r²SCAN+rVV10 predicts that CrUSe4 in P2/m has a monolayer EA of 5.44 eV, a monolayer total magnetic moment of 4 μB per formula unit, a monolayer thickness excluding van der Waals radii of 3.14 angstrom, a strain ε of the layer when freed from the bulk of 0.0 %, a center-to-center distance between adjacent layers in the bulk of 6.14 angstrom and a shortest interlayer contact of 3.75 angstrom.
r²SCAN+rVV10 gives trigonal AlSiS3 in P-31m, trigonal a monolayer EA of 3.19 eV, a monolayer thickness excluding van der Waals radii of 3.07 angstrom, a strain ε of the layer when freed from the bulk of 0.0 %, a center-to-center distance between adjacent layers in the bulk of 6.41 angstrom and a shortest interlayer contact of 3.77 angstrom.
r²SCAN+rVV10 predicts that In4Se3S in Pmn21 has a monolayer EA of 3.76 eV, a monolayer thickness excluding van der Waals radii of 6.50 angstrom, a center-to-center distance between adjacent layers in the bulk of 9.69 angstrom and a shortest interlayer contact of 3.78 angstrom.
r²SCAN+rVV10 gives trigonal HfTi2Se6 in P-31m, trigonal a monolayer EA of 5.38 eV, a monolayer thickness excluding van der Waals radii of 3.06 angstrom, a strain ε of the layer when freed from the bulk of 0.0 %, a center-to-center distance between adjacent layers in the bulk of 6.12 angstrom and a shortest interlayer contact of 3.63 angstrom.
r²SCAN+U+rVV10 gives monoclinic AgCrBr4 in P2/m, monoclinic a monolayer EA of 5.40 eV, a monolayer thickness excluding van der Waals radii of 2.93 angstrom, a center-to-center distance between adjacent layers in the bulk of 6.02 angstrom and a shortest interlayer contact of 3.67 angstrom.
r²SCAN+rVV10 predicts that hexagonal tantalum diselenide in P6_3/mmc, hexagonal has a monolayer EA of 5.38 eV, a monolayer thickness excluding van der Waals radii of 3.35 angstrom, a strain ε of the layer when freed from the bulk of 0.0 %, a center-to-center distance between adjacent layers in the bulk of 6.54 angstrom and a shortest interlayer contact of 3.77 angstrom.
r²SCAN+U+rVV10 gives Tl2NiI4Br2 in C2/m a monolayer EA of 5.47 eV, a monolayer thickness excluding van der Waals radii of 3.95 angstrom, a center-to-center distance between adjacent layers in the bulk of 6.86 angstrom and a shortest interlayer contact of 3.77 angstrom.